heavily C-doped Si3Ge (P-4m2) with 0.521% substitution on the Si sublattice (1.9×10²⁰ cm⁻³), ordered alloy, periodic array of neutral dopants, site beside 4 Si, at the undoped r2SCAN lattice, site symmetry -42m, no spin-orbit coupling / r2SCAN (remark: not checked against measurements; another form is close in energy, and other methods may prefer it) / shift of the valence band edge on doping (aligned at the host's cores) -0.002 eV / spectral weight kept by the valence band edge 98 % / share of the valence band edge on C 0.4 % / shift of the conduction band edge on doping (aligned at the host's cores) -0.008 eV / spectral weight kept by the conduction band edge 99 % / share of the conduction band edge on C 0.0 %